Task: estimate the r2SCAN result for a Ga-for-In substitution (GaIn) (next to 3 Pd, 2 Pt and 6 Ti) in In₂PdPtTi₂ (No. 187) (1-in-12 replacement).
Answer: density of states within about 0.4 eV of the Fermi level 0.687 states/eV per atom

Q: What does OFR2 give for a neutral Bi antisite on the Fe site (BiFe) in BiFeO₄ (No. 65) (24-atom simulation cell)?
A: The density of states within about 0.4 eV of the Fermi level is 0.249 states/eV per atom, the spin polarisation near the Fermi level is -1.40 %, the net spin moment of the cell is 13.5 μB and the largest spin moment on one atom is 3.884 μB.

Q: What does HSE06 give for Pt₃Se₄ (No. 166)?
A: The density of states within about 0.4 eV of the Fermi level is 0.265 states/eV per atom.

Task: estimate the vdW-DF2 result for a neutral Rh monovacancy (VRh) (site 3 of 3) in NiRh₅Ta₂ (No. 55) (32-atom simulation cell).
Answer: density of states within about 0.4 eV of the Fermi level 0.674 states/eV per atom